Computed values

At the r2SCAN meta-GGA level, Cu on Ga's site in wurtzite GaN (P63mc) (remark: the spin is unsure) shows an on-site magnetic moment of Cu in the -1 charge state, integrated over the PAW sphere of 0.55 Bohr magnetons.
At the r2SCAN meta-GGA level, Cu on C's site in C (Fd-3m) (remark: the spin is unsure) shows an on-site magnetic moment of Cu in the -1 charge state, integrated over the PAW sphere of 0.63 Bohr magnetons and an on-site magnetic moment of Cu in the -2 charge state, integrated over the PAW sphere of 0.36 Bohr magnetons.